DFT results

| Compound | Symmetry | Case | Theory | Remark | Result |
|---|---|---|---|---|---|
| Au2Sr2PAs | P-6m2 | uniaxial [11-20] strain of +2.4%, laterally clamped | GAM | - | elastic strain energy 4.230 meV per atom; σ (uniaxial, tension positive) 2.392 GPa |
| Mo2NbSe4Te2 | P-6m2 | -0.8% axial strain in the [11-20] direction | r2SCAN+D3(BJ) | - | volume 22.9 Å^3/atom |
| CsMg3ZnPAs2 | Pmm2 | - | GAM | without LO-TO splitting | highest Γ-point phonon frequency 298 cm-1 |
| Al2InVCa2S8 | P-42m | - | DFT-LDA | doubtful: the gap is so narrow that the bands may be crossed or inverted | theoretical bandgap 0.03 eV |